Computed values

Compound	Symmetry	System	Method	Result
orthorhombic InSbTe3	Cmm2	-	HSE06+D3(BJ)	density of states within about 0.4 eV of the Fermi level 0.261 states/eV per atom
orthorhombic Bi2CoBa	Cmcm	ferromagnetic configuration	GGA-PBEsol	density of states within about 0.4 eV of the Fermi level 0.769 states/eV per atom; spin polarisation near the Fermi level -14.51 %; largest spin moment on one atom 0.352 μB
LaRuIrAsP	C2221	-	BLYP	density of states within about 0.4 eV of the Fermi level 0.532 states/eV per atom
tetragonal AgSbH6	P4/mmm	P4/mmm chemical order, 33% hetero-pairs	SOGGA	density of states within about 0.4 eV of the Fermi level 0.146 states/eV per atom; energy relative to the Fm-3m order 68.60 meV/atom
tetragonal InTlHf2Sc4	P4/mmm	-	GGA-PBEsol	density of states within about 0.4 eV of the Fermi level 0.998 states/eV per atom
tetragonal NiCoCaSi2	P4_2/mmc	-	DFT-LDA	density of states within about 0.4 eV of the Fermi level 0.658 states/eV per atom
Ti2Ta2CoAl7	Imm2	-1.5% biaxial strain in the (001) plane, other dimensions held	r²SCAN	density of states within about 0.4 eV of the Fermi level 0.474 states/eV per atom; spin polarisation near the Fermi level -6.49 %; largest spin moment on one atom 1.264 μB
monoclinic Ge5Si4C3	Pm	-	TM	density of states within about 0.4 eV of the Fermi level 0.092 states/eV per atom
Ta4ReTe10	Cm	-1% biaxial strain in the (001) plane	HISS	density of states within about 0.4 eV of the Fermi level 0.313 states/eV per atom
V11Mo	Immm	+0.75% uniaxial strain along [010]	GGA-PBEsol	density of states within about 0.4 eV of the Fermi level 1.509 states/eV per atom; energy relative to the unstrained cell 0.512 meV/atom; uniaxial stress, positive in tension 1.567 GPa
orthorhombic Bi3Pd8Sr4Sb	Fmm2	biaxially strained by +3% in the (010) plane	HSEsol	density of states within about 0.4 eV of the Fermi level 0.303 states/eV per atom; energy relative to the unstrained cell 13.67 meV/atom; mean in-plane stress, positive in tension 2.969 GPa
Zr6O3N	R32	R32 order with 0% unlike pairs	GGA-PBEsol	density of states within about 0.4 eV of the Fermi level 0.412 states/eV per atom; energy relative to the R3 order -0.626 meV/atom
SrFeRhAs2	F222	F222 order	HISS	density of states within about 0.4 eV of the Fermi level 0.270 states/eV per atom
orthorhombic Ni5Si	Pmmn	nonmagnetic calculation	r²SCAN	density of states within about 0.4 eV of the Fermi level 1.153 states/eV per atom
orthorhombic Cu5Au	Pmmn	-1.5% [001] uniaxial strain	r²SCAN	density of states within about 0.4 eV of the Fermi level 0.290 states/eV per atom; energy relative to the unstrained cell 1.462 meV/atom; uniaxial stress, positive in tension -2.661 GPa
Hf6ZrTiN2	I4/mmm	-	HSE	density of states within about 0.4 eV of the Fermi level 0.722 states/eV per atom
monoclinic Lu6O3N2	C2/m	biaxially strained by +1.5% in the (100) plane	r²SCAN	density of states within about 0.4 eV of the Fermi level 0.337 states/eV per atom; mean in-plane stress, positive in tension 4.489 GPa
C4N5S3	P-1	at 2 GPa	DFT-LDA	density of states within about 0.4 eV of the Fermi level 0.163 states/eV per atom
monoclinic CoMoNb	Cm	-	rev-vdW-DF2	density of states within about 0.4 eV of the Fermi level 1.050 states/eV per atom
orthorhombic Al4Co4TaTi3	Pmm2	ε_biax = +1% in the (001) plane, all other strains zero	r²SCAN	density of states within about 0.4 eV of the Fermi level 0.949 states/eV per atom; energy relative to the unstrained cell 3.035 meV/atom; mean in-plane stress, positive in tension 3.400 GPa
trigonal Pt3SnZrSe10	P3m1	ε_biax = +1.6% in the (0001) plane, all other strains zero	vdW-DF-C09	density of states within about 0.4 eV of the Fermi level 0.207 states/eV per atom
tetragonal Rh5NiMo4Mg2	I4/mmm	biaxially strained by -2% in the (001) plane	GGA-PBEsol	density of states within about 0.4 eV of the Fermi level 0.665 states/eV per atom; mean in-plane stress, positive in tension -8.014 GPa
orthorhombic Sc8AsPBi6	Immm	-	DFT-LDA	density of states within about 0.4 eV of the Fermi level 0.282 states/eV per atom
NbPt3S8	P-3m1	+3.6% biaxial strain in the (0001) plane	HSE06+D3(BJ)	density of states within about 0.4 eV of the Fermi level 0.153 states/eV per atom